First-principles data

| compound | space group | system | functional | remark | pair binding energy (positive when binding is favorable) [eV] |
|---|---|---|---|---|---|
| Cu | Fm-3m | W-S pair (W on Cu's site and S on Cu's site), 108-site supercell, 4.55 Å apart, on lattice sites 4.37 Å apart, sharing 2 host neighbours | PBEsol on rescaled r2SCAN geometries | the same calculation in r2SCAN missed its lab check on indium's pairs in Cu and Ag; the interaction reaches far, so further shells and periodic images may matter | 0.088 |